DFT results

Compound	Space group	System	Theory	Remark	Result
C	Fd-3m	He_i at the Lomer dislocation, Burgers vector 1/2⟨110⟩, line along ⟨110⟩, glide plane (001), core structure: 5/7 ring, one defect per 10.1 Å of line	r2SCAN	the crystal between the cell's cores is strongly sheared	He nearest-neighbour distance at the dislocation core (q = 0) 1.87 Å; Löwdin Q(He), core site, charge state 0 0.07 e; separation between the most favourable binding site and the centre of the dislocation core in charge state 0 0.3 Å; Voronoi excess volume, before segregation, of its most favourable core site at charge 0 7.5 %
Al	Fm-3m	He on an interstitial site at the 90° (edge) 1/2⟨110⟩ dislocation, b = 1/2⟨110⟩, line direction ⟨112⟩, slip plane (111), defect spacing of 9.8 Å along the line	PBEsol	-	bulk value of the shortest He bond length 2.22 Å; Löwdin charge of He in the bulk 0.14 e